Simulation summary

| crystal | space group | system | method | volume [Å³/atom] |
|---|---|---|---|---|
| KSrHfNbO6 | F-43m | - | B1WC | 13.0 |
| hexagonal Cd<sub>3</sub>Ru<sub>2</sub>Y | P6/mmm, no. 191 | under 20 GPa pressure | SevenNet-0 (machine-learned potential) | 17.8 |